Formula  System  Theory  Remark  Result
the aqueous cleavage of the Ge-O bond of GeF3-OSi(OH)3 (a cluster model of a silicate of Ge) by water  3 further explicit waters, in pure water, associative path  ωB97M-V/C-PCM//B3LYP-D4  this method missed its lab check  Gibbs free energy of activation ΔG‡ at 25 °C for the greatest climb from the reactants or any previously reached minimum 55.7 kJ/mol; log10 of the per-bond transition state theory rate in s⁻¹ at 25 °C in pure H2O 3.0
B–O bond cleavage in B(OH)₂-OSi(OH)₃ (a borosilicate glass cluster model) by HF₂⁻ in aqueous solution  2 additional explicit water molecules, 1 M etchant, associative mechanism  DLPNO-CCSD(T)/CBS//B3LYP-D4 plus ωB97M-V/SMD solvation  this method missed its lab check  Gibbs free energy of activation ΔG‡ at 25 °C for the greatest climb from the reactants or any previously reached minimum 55.3 kJ/mol; log10(k_Eyring/s⁻¹) per bond at 25 °C with 1 mol/L etchant 3.1
aqueous hydrolysis of the Si-O bond of Si(NH₂)(OH)₂-OSiH₃ (SiON cluster model) assisted by NH₃  associative alternative to the lowest reaction path identified, at 1 M etchant with 3 more explicit waters  ωB97M-V/SMD//B3LYP-D4  this method missed its lab check  Gibbs free energy of activation ΔG‡ at 25 °C for the greatest climb from the reactants or any previously reached minimum 65.0 kJ/mol
H₂F₃⁻-mediated cleavage of the Si–O bond of Si(OH)₂-O in cyclic Si(OH)₂O(SiH₂O)₂, a molecular model of strained SiO₂, in water  3 additional explicit water molecules, 1 M etchant, associative mechanism  ωB97M-V/C-PCM//B3LYP-D4  this method missed its lab check  Gibbs free energy of activation ΔG‡ at 25 °C for the greatest climb from the reactants or any previously reached minimum 61.7 kJ/mol; log10(k_Eyring/s⁻¹) per bond at 25 °C with 1 mol/L etchant 2.0
HF₂⁻-driven scission of the Ge–O bond of Ge(GeH₃)(OH)₂–OGeH₃, a cluster model of native germanium oxide, in aqueous solution  3 additional explicit water molecules, 1 M etchant, associative mechanism  ωB97M-V/SMD//B3LYP-D4  this method missed its lab check  Gibbs free energy of activation ΔG‡ at 25 °C for the greatest climb from the reactants or any previously reached minimum 41.0 kJ/mol; log10(k_Eyring/s⁻¹) per bond at 25 °C with 1 mol/L etchant 5.6; common logarithm of the per-bond second-order rate constant k_2 in L mol⁻¹ s⁻¹ (Eyring theory, 25 °C, infinite dilution) 5.6
the aqueous cleavage of the Zn-O bond of Zn(OH)(H2O)2-OZn(OH)(H2O)2 (a cluster model of an oxide of In, Ga, Zn or Sn, such as IGZO or ITO) by HCl  3 further explicit waters, etchant at 1 mol/L, its parts already together, a path on which the metal first binds the new group  r²SCAN-D4/SMD//B3LYP-D4  this method missed its lab check; the metal has fewer neighbors than in many solids, so may react far more easily than its film; the metal may hold too few waters; ωB97M-V's barriers on metals are below measured ones; forms with a further bridge, which can be much lower, were left out  Gibbs free energy of activation ΔG‡ at 25 °C for the greatest climb from the reactants or any previously reached minimum 41.9 kJ/mol; log₁₀(k_TST/s⁻¹) per bond (25 °C, [preassociated etchant] = 1 M) 5.5
the aqueous cleavage of the Si-O bond of SiF-O at a corner of the prism Si6O9, on the edge between its two triangles, whose other corners bear H (a cluster model of SiO2) by OH⁻  3 further explicit waters, etchant at 1 mol/L, associative path  PBE0-D3(BJ)/SMD//B3LYP-D4  this method missed its lab check  Gibbs free energy of activation ΔG‡ at 25 °C for the greatest climb from the reactants or any previously reached minimum 50.2 kJ/mol; log10(k_Eyring/s⁻¹) per bond at 25 °C with 1 mol/L etchant 4.0
the aqueous cleavage of the In-N bond of InCl2(H2O)-NHIn(OH)2(H2O) (a cluster model of InN) by H3PO4  3 further explicit waters, etchant at 1 mol/L, a path on which the metal first binds the new group  LC-ωPBE-D3(BJ)/SMD//B3LYP-D4  this method missed its lab check; the metal has fewer neighbors than in many solids, so may react far more easily than its film; the metal may hold too few waters; ωB97M-V's barriers on metals are below measured ones; forms with a further bridge, which can be much lower, were left out  Gibbs free energy of activation ΔG‡ at 25 °C for the greatest climb from the reactants or any previously reached minimum 72.3 kJ/mol; log10(k_Eyring/s⁻¹) per bond at 25 °C with 1 mol/L etchant 0.1
Si-O bond breaking by H2O, with assistance from HF, in the water-solvated Si(OSiH₃)₃-OH cluster model of SiO₂  3 additional explicit water molecules, 1 M etchant, associative mechanism  ωB97M-V/C-PCM//B3LYP-D4  this method missed its lab check  Gibbs free energy of activation ΔG‡ at 25 °C for the greatest climb from the reactants or any previously reached minimum 89.6 kJ/mol; log10(k_Eyring/s⁻¹) per bond at 25 °C with 1 mol/L etchant -2.9
Si-H cleavage, SiH₂(GeH₃)-H cluster for SiGe, F⁻ with NH₄⁺, aqueous  microsolvated by 3 additional H2O, c(preassociated etchant) = 1 mol/L, associative path  ωB97M-V/C-PCM//B3LYP-D4  this method missed its lab check  Gibbs free energy of activation ΔG‡ at 25 °C for the greatest climb from the reactants or any previously reached minimum 96.1 kJ/mol; log₁₀(k_TST/s⁻¹) per bond (25 °C, [preassociated etchant] = 1 M) -4.0
H₃O⁺-assisted hydrolysis of Ti(OH)₂F–OTi(OH)₃ (a cluster mimicking TiO₂) at the Ti–O bond in water  extra explicit H2O: 3, etchant: 1 mol/L, reaction type: hydrolysis  LC-ωPBE-D3(BJ)/SMD//B3LYP-D4  this method missed its lab check; the metal has fewer neighbors than in many solids, so may react far more easily than its film; the metal may hold too few waters; ωB97M-V's barriers on metals are below measured ones; forms with a further bridge, which can be much lower, were left out  Gibbs free energy of activation ΔG‡ at 25 °C for the greatest climb from the reactants or any previously reached minimum 40.0 kJ/mol; log10(k_Eyring/s⁻¹) per bond at 25 °C with 1 mol/L etchant 5.8
Si-N bond-breaking reaction in wet etching of silicon nitride by aqueous F⁻ (cluster model Si(NH₂)₂(OH)-NHSiH₃)  no further explicit solvent waters, etchant at 1 M, associative pathway  r²SCAN-D4/SMD//B3LYP-D4  this method missed its lab check; with so few waters the barrier may be far off; ωB97M-V's Si-N barriers are far below those from measured etch rates  Gibbs free energy of activation ΔG‡ at 25 °C for the greatest climb from the reactants or any previously reached minimum 65.3 kJ/mol; log10(k_Eyring/s⁻¹) per bond at 25 °C with 1 mol/L etchant 1.3
F⁻-assisted hydrolysis of the Si–N bond in the silicon nitride cluster model SiF₃-N(SiH₃)₂ in aqueous solution  extra explicit H2O: 3, etchant: 1 M, path: second alternative to the lowest found, mechanism: associative  PBE0-D3(BJ)/SMD//B3LYP-D4  this method missed its lab check; rough, as a constrained structure stands in for a saddle; ωB97M-V's Si-N barriers are far below those from measured etch rates  Gibbs free energy of activation ΔG‡ at 25 °C for the greatest climb from the reactants or any previously reached minimum 42.5 kJ/mol
wet-etch step in which H₃PO₄ and H₃O⁺ in water jointly break the Si-N bond of the SiCN cluster model Si(CH₂SiH₃)(OH)₂-NHSiH₃  microsolvated by 3 additional H2O, c(preassociated etchant) = 1 mol/L, associative path  r²SCAN-D4/SMD//B3LYP-D4  this method missed its lab check; ωB97M-V's Si-N barriers are far below those from measured etch rates  Gibbs free energy of activation ΔG‡ at 25 °C for the greatest climb from the reactants or any previously reached minimum 40.4 kJ/mol; log₁₀(k_TST/s⁻¹) per bond (25 °C, [preassociated etchant] = 1 M) 5.7
aqueous-phase Si-O bond-breaking reaction between the HF₂⁻ anion and Si(OH)₃-OH  4 additional explicit water molecules, 1 M etchant, associative mechanism  PBE0-D3(BJ)/SMD//B3LYP-D4  this method missed its lab check  Gibbs free energy of activation ΔG‡ at 25 °C for the greatest climb from the reactants or any previously reached minimum 51.3 kJ/mol; log10(k_Eyring/s⁻¹) per bond at 25 °C with 1 mol/L etchant 3.8
HF attack on a Si(OH)F₂-GeH₃ cluster representing SiGe with Si–Ge bond rupture in aqueous medium  3 additional explicit water molecules, 1 M etchant, associative mechanism  PBE0-D3(BJ)/SMD//B3LYP-D4  this method missed its lab check; ωB97M-V's barriers for Ge and SiGe are far above those from measured etch rates  Gibbs free energy of activation ΔG‡ at 25 °C for the greatest climb from the reactants or any previously reached minimum 74.8 kJ/mol; log10(k_Eyring/s⁻¹) per bond at 25 °C with 1 mol/L etchant -0.3
neutral Si–N hydrolysis of Si(OH)₃-NHSiH₃ (Si3N4 cluster model) in water  no additional explicit waters, 1 M etchant, direct pathway without adduct formation  PBE0-D3(BJ)/SMD//B3LYP-D4  this method missed its lab check; ωB97M-V's Si-N barriers are far below those from measured etch rates  Gibbs free energy of activation ΔG‡ at 25 °C for the greatest climb from the reactants or any previously reached minimum 128.6 kJ/mol; log10 of the per-bond transition state theory rate in s⁻¹ at 25 °C in pure H2O -9.7
the aqueous cleavage of the Si-O bond of SiF3-OSiH3 (a cluster model of SiO2) by water  4 further explicit waters, in pure water, associative path  LC-ωPBE-D3(BJ)/SMD//B3LYP-D4  this method missed its lab check  Gibbs free energy of activation ΔG‡ at 25 °C for the greatest climb from the reactants or any previously reached minimum 38.3 kJ/mol; log10 of the per-bond transition state theory rate in s⁻¹ at 25 °C in pure H2O 6.1
the aqueous cleavage of the Al-N bond of Al(OH)2(H2O)-NH2 (a cluster model of AlN) by acid hydrolysis with H3O⁺  3 further explicit waters, etchant at 1 mol/L, hydrolysis  ωB97M-V/C-PCM//B3LYP-D4  this method missed its lab check; the metal has fewer neighbors than in many solids, so may react far more easily than its film; the metal may hold too few waters; ωB97M-V's barriers on metals are below measured ones  Gibbs free energy of activation ΔG‡ at 25 °C for the greatest climb from the reactants or any previously reached minimum 37.8 kJ/mol; log10(k_Eyring/s⁻¹) per bond at 25 °C with 1 mol/L etchant 6.2
cleavage of the Ge–O bond by H₃PO₄ in water for the Ge(OH)₂F-OSiH₃ cluster model of oxidized SiGe  3 additional explicit water molecules, 1 M etchant, associative mechanism  LC-ωPBE-D3(BJ)/SMD//B3LYP-D4  this method missed its lab check  Gibbs free energy of activation ΔG‡ at 25 °C for the greatest climb from the reactants or any previously reached minimum 55.9 kJ/mol; log10(k_Eyring/s⁻¹) per bond at 25 °C with 1 mol/L etchant 3.0
H₃PO₄ attack on a Ti(OH)₃-OTi(OH)₃ cluster representing TiO₂ with Ti–O bond rupture in aqueous medium  1 explicit waters added, 1 mol/L etchant, incoming group attaches to the metal first  ωB97M-V/C-PCM//B3LYP-D4  this method missed its lab check; rough, as its top isn't a saddle; B3LYP-D4 and ωB97M-V disagree, so the saddle may be misplaced; the metal has fewer neighbors than in many solids, so may react far more easily than its film; the metal may hold too few waters; ωB97M-V's barriers on metals are below measured ones; forms with a further bridge, which can be much lower, were left out  Gibbs free energy of activation ΔG‡ at 25 °C for the greatest climb from the reactants or any previously reached minimum 57.8 kJ/mol; log10(k_Eyring/s⁻¹) per bond at 25 °C with 1 mol/L etchant 2.7
the aqueous cleavage of the Ge-O bond of Ge(OH)3-OSiH3 (a cluster model of SiGe's oxide) by HF  4 further explicit waters, etchant at 1 mol/L, associative path  PBE0-D3(BJ)/SMD//B3LYP-D4  this method missed its lab check  Gibbs free energy of activation ΔG‡ at 25 °C for the greatest climb from the reactants or any previously reached minimum 39.1 kJ/mol; log10(k_Eyring/s⁻¹) per bond at 25 °C with 1 mol/L etchant 6.0
Si–O bond cleavage in SiF₃-OSiH₃ (a cluster model of SiO₂) by OH⁻ in aqueous solution  6 additional explicit water molecules, 1 M etchant, associative mechanism  ωB97M-V/C-PCM//B3LYP-D4  this method missed its lab check  Gibbs free energy of activation ΔG‡ at 25 °C for the greatest climb from the reactants or any previously reached minimum 55.2 kJ/mol; log10(k_Eyring/s⁻¹) per bond at 25 °C with 1 mol/L etchant 3.1
the aqueous cleavage of the Si-N bond of SiF3-NHSiH3 (a cluster model of silicon nitride) by H3PO4  4 further explicit waters, etchant at 1 mol/L, an alternative to the lowest path found, associative path  ωB97M-V/C-PCM//B3LYP-D4  this method missed its lab check; rough, as a constrained structure stands in for a saddle; ωB97M-V's Si-N barriers are far below those from measured etch rates  Gibbs free energy of activation ΔG‡ at 25 °C for the greatest climb from the reactants or any previously reached minimum 51.2 kJ/mol